Simulation summary

With DFT (PBEsol), we obtain for LuNbS4 in C2/c a volume of 20.2 Å³ per atom. Calculations on GaBr2I in P-1 (at 2 GPa) with Hartree-Fock yield a theoretical smallest direct gap of 10.34 eV. Calculations on AgCuCdSiSe<sub>4</sub> in I-4, #82 (+3.6% axial strain in the [110] direction) with DFT (PBEsol) yield a lowest optical phonon at the zone centre (negative if imaginary) of 29.75 cm⁻¹. With r²SCAN+SOC, we obtain for ZnCd2Al2Te6 in P1 a hole mass (harmonic mean over directions) of 0.399 m_e. Calculations on YSc2InN4 in Cmmm with DFT (PBEsol) yield a formation energy of -1.42 eV per atom. Calculations on ordered Nb<sub>0.5</sub>Ta<sub>0.5</sub>C in P4mm, #99 with BEEF-vdW yield a formation energy of -0.62 eV per atom. With r2SCAN meta-GGA, we obtain for HfZr<sub>2</sub>Pt<sub>3</sub>Zn<sub>3</sub> in Amm2, #38 a formation energy of -0.90 eV per atom. With PET-OMat-S (machine-learned potential), we obtain for γ'-MoC in P63/mmc a volume of 10.4 Å³ per atom. Calculations on Ba4BiAsO8 in Cmmm with rev-vdW-DF2 yield a mean electron effective mass of 0.53 electron masses. Calculations on NaCuS in P6<sub>3</sub>/mmc, #194 with PET-OMat-S (machine-learned potential) yield a formation energy of -0.67 eV per atom. With optB88-vdW, we obtain for ZnSiSb2 in I-42d a formation energy of 0.04 eV per atom. Calculations on PbCd<sub>4</sub>SeTe<sub>4</sub> in I4/mmm, #139 with DFT (PBEsol) (remark: without LO-TO splitting) yield a highest zone-center phonon frequency of 128 cm⁻¹. Calculations on IrCuGa<sub>4</sub> in I422, #97 with r2SCAN meta-GGA yield a resistivity at 300 K of 38.2 μΩ cm. Calculations on Sc3RuRh2Ga3 in P-62m with PET-OMAD-S (machine-learned potential) yield a volume of 16.0 Å³ per atom. Calculations on Li4Co in I4/m with HSE06 hybrid DFT yield a theoretical band gap of 0.00 eV. With rVV10, we obtain for ordered Sn<sub>0.5</sub>Ge<sub>0.5</sub>Se<sub>0.5</sub>Te<sub>0.5</sub> in P2<sub>1</sub>/m, #11 (+1% axial strain in the [010] direction) a lowest optical phonon at the zone centre (negative if imaginary) of 22.93 cm⁻¹.